First-principles data

PtPdGe in No. 189 by SevenNet-l3i5 (machine-learned potential) => wavenumber of the lowest-lying optical phonon at the Brillouin zone centre (negative if imaginary) 50.42 cm-1
SnGe in P63mc by GFN1-xTB (tight binding) => wavenumber of the lowest-lying optical phonon at the Brillouin zone centre (negative if imaginary) 27.25 cm-1
AlB2-type BaGa2 in P6/mmm by PBEsol => wavenumber of the lowest-lying optical phonon at the Brillouin zone centre (negative if imaginary) 78.65 cm-1
CaF2-type PtGa2 by PBE => wavenumber of the lowest-lying optical phonon at the Brillouin zone centre (negative if imaginary) 153.2 cm-1
MgPdO2 in No. 166, at the lattice parameters of MgNiO2 by MACE-MPA-0 (machine-learned potential) => wavenumber of the lowest-lying optical phonon at the Brillouin zone centre (negative if imaginary) 120.4 cm-1
Ag2CdPb in No. 225 by PBE => wavenumber of the lowest-lying optical phonon at the Brillouin zone centre (negative if imaginary) 61.08 cm-1
wurtzite Si0.5Ge0.5, (0001)-plane biaxial strain: +1% by PBEsol => wavenumber of the lowest-lying optical phonon at the Brillouin zone centre (negative if imaginary) 65.22 cm-1
InSe, sheet, +2% biaxial strain in its plane by r²SCAN => wavenumber of the lowest-lying optical phonon at the Brillouin zone centre (negative if imaginary) 67.43 cm-1